DFT results

Q: What does DFT (LDA) give for cubic Sr2RuAlSe6 (Fm-3m)?
A: The electronic density of states near the Fermi level (within about 0.2 eV) is 1.075 states/eV per atom, the near-E_F spin polarization is 3.08 % and the highest spin moment of any atom is 0.225 μ_B.

Task: estimate the r²SCAN+rVV10 result for trigonal WVSTe3 (P3m1) (spin polarization neglected).
Answer: average volume per atom 23.5 Å3/atom

Q: What does AM05 give for CoPtNi3Al3 (Amm2)?
A: The electronic density of states near the Fermi level (within about 0.2 eV) is 0.634 states/eV per atom.

Q: What does GAM give for tetragonal Ba2TiRuO6 (P4/mmm) (P4/mmm ordered phase, 33% dissimilar pairs) (remark: doubtful: it includes the strain energy of another functional's geometry)?
A: The energy relative to the Fm-3m ordering is 27.27 meV/atom.